Calculations on Sc2TiInO6 (R3, No. 146) with LDA yield a total magnetic moment per atom of 0.10 μB/atom. With PBEsol, we obtain for chalcopyrite magnesium silicon nitride (+1.2% (001) biaxial strain) an average volume per atom of 10.7 Å³ per atom.